Calculated properties

1. GaAs, doped with 10^20.1 cm⁻³ Hg, grown at 550 °C with anion share 0.42: VASP (PBEsol) log₁₀ of the hole density in cm⁻³ 20.10, dopant supersaturation 0.824 eV
2. Ca-doped Al$_3$Ga$_{25}$In$_8$N$_{36}$ layer with a thickness of 10 nm: HSE06 multiphonon and radiative capture coefficients in Shockley-Read-Hall statistics log₁₀ of the SRH-limited carrier lifetime -4.10 s